Calculated properties

With MACE-MPA-0 (machine-learned potential), we obtain for intermetallic Mn5Co4Ni (P4/mmm) (remark: without LO-TO splitting) a top optical phonon of 257 cm⁻¹.